Simulation summary

Compound & Symmetry & System & Functional & Remark & Transverse orbital magnetoresistance Δρ/ρ at Bλ = 100 T nm (averaged over three axes) [%] & Transverse orbital magnetoresistance Δρ/ρ at Bλ = 1000 T nm (averaged over three axes) [%] & Orbital Δρ/ρ (B ∥ I, three-axis average, Bℓ = 100 T nm) [%] & Orbital Δρ/ρ (B ∥ I, three-axis average, Bℓ = 1000 T nm) [%] \\
\hline
monoclinic Ta2NiSe7 & C2/m & structure optimized with r2SCAN, axes chosen so that c > a > b & HSE06 + Boltzmann transport with a constant mean free path & not checked against measurements; without dispersion, so weakly bound layers or chains may lie too far apart; its Fermi surface is small, so slight doping could change this greatly & 2.1 & 52 & 0.90 & 7.7 \\